[r2SCAN meta-GGA] orthorhombic VCo6Ga5 [Cmmm, no. 65]: Drude plasma energy ħΩ_p = 2.47 eV, v_F,rms = 2.80 ×10⁵ m/s, figure of merit ρ_0λ = 24.3 ×10⁻¹⁶ Ω m², minimum plasma energy ħω_p = 2.29 eV, largest principal plasma frequency = 2.67 eV, resistivity–mean free path product along the best axis = 19.5 ×10⁻¹⁶ Ω m²
[r2SCAN meta-GGA] Ti3InAl2 [P4/mmm]: L* = 75, CIELAB a* = 0.00, CIELAB yellow-blue coordinate b* = 1, C* value in CIELAB color space = 1
[r²SCAN+U] rhombohedral CoGeO3 [R-3, no. 148]: mean combined spin moment of each Co atom and the polarization it induces = 3 μB
[r2SCAN meta-GGA] Ba3AlSn2O9 [P-3m1]: mean Bader basin volume V_Bader of Ba = 20.9 Å^3, mean Bader basin volume V_Bader of Al = 3.4 Å^3, mean Bader basin volume V_Bader of Sn = 9.5 Å^3, mean Bader basin volume V_Bader of O = 12.9 Å^3